Within PBEsol, Sc4Se3N (Pm-3m, no. 221) is found to have a bulk modulus K of 107 GPa.

4H-germanium was studied in PBEsol, where its bulk modulus K equals 65 GPa. Experiment gives Ge (4-coordinated, Fd-3m) a bulk modulus of 75 GPa.

Within PBEsol, ordered Ta0.5Nb0.5Mo (Fm-3m, no. 225) is found to have a bulk modulus K of 241 GPa.

RhIrAl2 (P4/mmm, no. 123) was studied in PBEsol, where its bulk modulus K equals 230 GPa.